Calculated properties

- amorphous multicomponent oxide with In, Ga and Zn cations in a mole ratio of 5:1:3, Zn atom (with a share of the trapped electrons; neighbours O at 2.03, 2.03 and 2.07 Å; nearest metal In at 2.62 Å; 2.39 Å from the defect) at interstitial H (charge -1; as a hydroxyl; nearest metals Zn at 2.4 Å, In at 2.6 Å, Zn at 2.6 Å, In at 2.7 Å and Zn at 2.9 Å): r2SCAN ΔSCF (remark: not checked against measurements; a learned potential made the glass; it may ionize in a larger cell; metals trap two of the electrons, and in HSE06 such forms are almost never as stable as charge +1; includes a lasting rearrangement of the glass; without the cell's charged background, about 0.2 eV higher per unit of positive charge) ΔBE(Zn 2p) relative to the Zn mean in the defect-free film 0.11 eV
- TaF adspecies on the Al termination of Al₃Ta(110): optB88-vdW//rev-vdW-DF2 (remark: the same calculation in rev-vdW-DF2 missed its lab check) energy of formation from Ta(s), HF(g) and H₂(g) -0.27 eV